Simulation summary

Crystal, Symmetry, Method, Remark, Result, measured
KMnF₆, R3̄, DFT-r2SCAN, the magnetic order is undecided, highest magnetic moment on any atom 1.73 Bohr magnetons; magnetization 0.22 T; energy of the lowest non-ferromagnetic order relative to the ferromagnetic state 1 meV per magnetic atom, -
Co₃NiSn₂, P3, DFT-r2SCAN, -, theoretical density 8.51 g/cm^3; decomposition energy ΔE_d (compound minus competing phases) 81 meV/atom; cohesive energy of the solid 4.21 eV/atom; total DOS at the Fermi energy 0.56 per eV per atom, -
Li₃₁Mg₈Mn₇N₂₈, P1, r²SCANh, -, theoretical density 2.69 g/cm^3; decomposition energy ΔE_d (compound minus competing phases) 44 meV/atom, -
arsenic(III) oxide, I2₁3, DFT-HSE06, -, computed energy band gap 2.89 eV, "As2O3 (monoclinic, P21/c): band gap 4.0 eV"